First-principles data

## Ge(100)-(2×1), with one SH and one H on each dimer, and every SH on the same side of the row, gain peak (mostly the umbrella of CH3 bonded to Si) in the infrared difference spectrum (after less before, reacting groups only, field normal to the surface, 20 cm-1 line width) of the step S-H* + SiMe3(NMe2) → S-SiMe3* + HNMe2, 1.3 nm² cell
r²SCAN+rVV10 results
remark: the product may have lower forms
ν̃_harm: 1263 cm-1

## bare (111)-oriented Ir, gain peak (mostly the bend of CH bonded to two C, Ir and Ru) in the infrared difference spectrum (after less before, reacting groups only, field normal to the surface, 20 cm-1 line width) of the step Ru(EtCp)2 → C14H17Ru* + H* (Ru(EtCp)2 dissociates at a C-H bond of an ethyl's CH3), 1.0 nm² cell
r²SCAN+rVV10 results
remark: such values missed their lab check in r2SCAN+rVV10; the product may have lower forms
ν̃_harm: 1165 cm-1

## hydroxylated (0001) surface of α-Al2O3 at a bridging OH coverage of 15.3 nm⁻², loss peak (mostly the O-H stretch of hydrogen-bonded OH bonded to two Al; the lower in wavenumber of 2 such) in the infrared difference spectrum (after less before, reacting groups only, field normal to the surface, 20 cm-1 line width) of the step O-H* + O-Hf(OH)3* → (O)2Hf(OH)2* + H2O (earlier: HfCl4 binds at O-H and loses Cl as HCl, then H2O replaces the grafted group's Cl with OH, releasing HCl (three times)), 1.4 nm² cell
r²SCAN+rVV10 results
remark: such values missed their lab check in r2SCAN+rVV10; the product may have lower forms
ν̃_harm: 3586 cm-1

## bare (0001)-oriented Ru, band of the C-C stretch of CH bonded to two C and Ru (mixed with the skeletal bend at Ru bonded to two C and 9 Ru; bend of CH bonded to two C and Ru; the 3rd highest in wavenumber of 4 such; one mode per cell) at the reacting site after the step C5H5* → C5H4* + H* (earlier: Cp is adsorbed alone), 1.0 nm² cell
r²SCAN+rVV10 results
remark: such values missed their lab check in r2SCAN+rVV10; the product may have lower forms
ν̃_harm: 1009 cm-1
harmonic vibrational frequency upon H-to-D isotopic substitution: 966 cm-1

## hydroxylated (101) face of α-cristobalite SiO2 with 4.9 OH nm⁻² present as single silanols, band of the bend of OH bonded to Hf and Si (one mode per cell) at the reacting site after the step Hf-O-H* + ZnEt2 → Hf-O-ZnEt* + C2H6 (earlier: HfCl4 binds at O-H and loses Cl as HCl, then H2O replaces the grafted group's Cl with OH, releasing HCl (three times)), 1.6 nm² cell
PBEsol results
remark: such values missed their lab check in r2SCAN+rVV10; another conformer than in r2SCAN+rVV10; the product may have lower forms
ν̃_harm: 936 cm-1

## bare (110)-oriented Mo, band of the in-plane vibration of H bonded to three Mo (the lower in wavenumber of 2 such; one mode per cell) at the reacting site before the step OMe* + H* → MeOH (earlier: MeOH dissociates at a bond to H), 1.1 nm² cell
r²SCAN+rVV10 results
remark: such values missed their lab check in r2SCAN+rVV10
ν̃_harm: 802 cm-1
harmonic vibrational frequency upon H-to-D isotopic substitution: 568 cm-1

## Si (001) (2×1 phase, H-capped elsewhere), band of the antisymmetric deformation of GeH3 bonded to Ge (mixed with the antisymmetric deformation of GeH3 bonded to Si; 2 modes per cell) at the reacting site after the step Ge2H6(g) → GeH3* + GeH3* (at the two atoms of one dimer (bare Si and bare Ge)), 2.4 nm² cell
PBEsol results
remark: the product may have lower forms
intensity-weighted harmonic frequency ΣI_iω_i/ΣI_i: 841 cm-1

## amorphous InGaZnO4 surface carrying 6.9 × 10¹⁴ OH/cm², band of the Ga-O stretch of O bonded to Ga and Si (mixed with the Si-O stretch of O bonded to Ga and Si; 2 modes per cell) at the reacting site after the step O-H* + O-SiH2(NHtBu)* → (O)2SiH2* + tBuNH2 (earlier: SiH2(NHtBu)2 binds at O-H and loses NHtBu as tBuNH2), 1.2 nm² cell
rev-vdW-DF2 results
remark: such values missed their lab check in r2SCAN+rVV10; one small patch, and a learned potential made the glass; the product may have lower forms
intensity-weighted harmonic frequency ΣI_iω_i/ΣI_i: 520 cm-1

## hydroxylated monoclinic ZrO2(001), with 7.5 bridging OH per nm², band of the bend of OH bonded to two Zr (the 2nd highest in wavenumber of 4 such; 4 modes per cell), 1.1 nm² cell
PBEsol results
remark: such values missed their lab check in r2SCAN+rVV10
intensity-weighted harmonic frequency ΣI_iω_i/ΣI_i: 657 cm-1

## clean (101) surface of anatase TiO2, band of the Mo-O stretch of O bonded to Mo and two Ti (one mode per cell) at the reacting site before the step MoO2Cl* → MoO2* + Cl* (earlier: MoO2Cl2 dissociates at its bond to Cl), 1.2 nm² cell
rev-vdW-DF2 results
remark: such values missed their lab check in r2SCAN+rVV10
ν̃_harm: 756 cm-1

## wurtzite GaN (P63mc), P on N's site next to interstitial N, charge +1, C1 symmetry, local vibrational mode: the 2nd highest of 6 found about its light atoms
RPBE at r²SCAN's lattice results
remark: may lie within the host's longitudinal optical band
ν_harm: 749 cm-1

## zinc monoxide, (S_{O} + N_{O}) complex, charge +2, C1 symmetry, local vibrational mode: the 3rd highest of 4, mainly a stretch of Zn-S, in a phonon gap
HSE06 at r²SCAN's lattice results
remark: its lab check passed, but had no case like this
ν_harm: 309 cm-1

## hydroxylated monoclinic HfO2(-111), with 2.3 terminal OH and 2.3 bridging OH per nm², band of the Hf-F stretch of F bonded to Hf and Mo (the higher in wavenumber of 2 such; 2 modes per cell) at the reacting site before the step O-MoF5* + H2O → O-MoF4(OH)* + HF (earlier: MoF6 binds at O-H and loses F as HF), 1.3 nm² cell
PBEsol results
remark: such values missed their lab check in r2SCAN+rVV10; other bonds also changed, which the equation doesn't show; less sure, as it couples to atoms that were held
intensity-weighted harmonic frequency ΣI_iω_i/ΣI_i: 456 cm-1

## β-Si3N4(0001) with 6.0 OH and 6.0 NH per nm², band of the bend of NH bonded to two Si (the higher in wavenumber of 2 such; 2 modes per cell) at the reacting site before the step O-H* + HfCl4 → O-HfCl3* + HCl, 1.5 nm² cell
r²SCAN+rVV10 results
remark: such values missed their lab check in r2SCAN+rVV10
intensity-weighted harmonic frequency ΣI_iω_i/ΣI_i: 1193 cm-1
harmonic vibrational frequency upon H-to-D isotopic substitution: 1013 cm-1

## α-tin(II) oxide (P4/nmm), (H_{i} + F_{O}) complex, charge +2, C1 symmetry, local vibrational mode: the highest of 3, mainly a stretch of O-H
HSE06 at r²SCAN's lattice results
harmonic frequency calculated in the 72-atom host supercell with one k-point: 3440 cm-1

## 4H-carborundum, (Ti_{Si} + Mg_{Si}) complex, 4H polytype, charge 0, C1 symmetry, local vibrational mode: the 3rd highest of 4, mostly of atoms other than the defect's Mg, in a phonon gap
RPBE at r²SCAN's lattice results
remark: its lab check passed, but had no case like this; the ground state's spin is unsure
ν_harm: 652 cm-1